We ran r2SCAN+rVV10 with HSE06 band edges on the CaFe2O4-type SrIn$_{2}$O$_{4}$(100)/cubic BP(111)B heterojunction, lattice match 2 and found that its band offset VBM(SrIn$_{2}$O$_{4}$) − VBM(BP) is -3.44 eV and its band offset CBM(SrIn$_{2}$O$_{4}$) − CBM(BP) is -1.90 eV.
We ran r2SCAN+rVV10 with HSE06 band edges on the cubic ZnAl$_{2}$O$_{4}$(110)/cubic GaAs(110) heterojunction and found that its band offset VBM(ZnAl$_{2}$O$_{4}$) − VBM(GaAs) is -3.46 eV and its band offset CBM(ZnAl$_{2}$O$_{4}$) − CBM(GaAs) is 1.27 eV.
When the cubic Ge(111)/fergusonite PrNbO$_{4}$(110) heterojunction, lattice match 2 is calculated with r2SCAN+rVV10 with HSE06 band edges (remark: 4f levels left out), the band offset VBM(Ge) − VBM(PrNbO$_{4}$) is 3.27 eV and the band offset CBM(Ge) − CBM(PrNbO$_{4}$) is -1.30 eV.
We ran r2SCAN+rVV10 with HSE06 band edges on the cubic KMgF$_{3}$(100)/tetragonal Bi$_{2}$OS$_{2}$(001) heterojunction and found that its band offset VBM(KMgF$_{3}$) − VBM(Bi$_{2}$OS$_{2}$) is -4.30 eV and its band offset CBM(KMgF$_{3}$) − CBM(Bi$_{2}$OS$_{2}$) is 4.56 eV.
When the orthorhombic Si$_{2}$N$_{2}$O(010)/tetragonal HgCdTe$_{2}$(001) [zincblende (100)] heterojunction is calculated with r2SCAN+rVV10 with HSE06 band edges, the band offset VBM(Si$_{2}$N$_{2}$O) − VBM(HgCdTe$_{2}$) is -1.51 eV and the band offset CBM(Si$_{2}$N$_{2}$O) − CBM(HgCdTe$_{2}$) is 4.71 eV.
When the cubic Xe(100)/cubic ScN(100) heterojunction is calculated with r2SCAN+rVV10 with HSE06 band edges, the band offset VBM(Xe) − VBM(ScN) is -4.25 eV and the band offset CBM(Xe) − CBM(ScN) is 1.80 eV.
When the orthorhombic Cs$_{2}$P$_{3}$(111)/InSe(0001) [P-6m2] heterojunction is calculated with r2SCAN+rVV10 with HSE06 band edges, the band offset VBM(Cs$_{2}$P$_{3}$) − VBM(InSe) is 1.13 eV and the band offset CBM(Cs$_{2}$P$_{3}$) − CBM(InSe) is 1.42 eV.
When the interface of AlP with GaP (zincblende) is measured, the valence band offset is 0.55 eV (GaP's edge is the higher). When the cubic GaP(110)/cubic AlP(110) heterojunction is calculated with r2SCAN+rVV10 with HSE06 band edges, the band offset VBM(GaP) − VBM(AlP) is 0.676 eV and the band offset CBM(GaP) − CBM(AlP) is 0.623 eV.
We ran r2SCAN+rVV10 with HSE06 band edges on Fm-3m PbTe(100) on P42/mnm TiO2(100) and found that its band offset VBM(PbTe) − VBM(TiO$_{2}$) is 3.06 eV and its band offset CBM(PbTe) − CBM(TiO$_{2}$) is 0.0749 eV.
We ran r2SCAN+rVV10 with HSE06 band edges on the InSe(0001) [P-6m2]/hexagonal BaAgP(0001) heterojunction and found that its band offset VBM(InSe) − VBM(BaAgP) is -1.62 eV and its band offset CBM(InSe) − CBM(BaAgP) is -1.25 eV.
When the emplectite BiCuS$_{2}$(100)/cubic Ge(111) heterojunction, lattice match 2 is calculated with r2SCAN+rVV10 with HSE06 band edges, the band offset VBM(BiCuS$_{2}$) − VBM(Ge) is -0.851 eV and the band offset CBM(BiCuS$_{2}$) − CBM(Ge) is -0.320 eV.
When P21/c Ca3WO6(010) on Fm-3m K2Se(110) is calculated with r2SCAN+rVV10 with HSE06 band edges, the band offset VBM(Ca$_{3}$WO$_{6}$) − VBM(K$_{2}$Se) is -0.827 eV and the band offset CBM(Ca$_{3}$WO$_{6}$) − CBM(K$_{2}$Se) is 0.832 eV.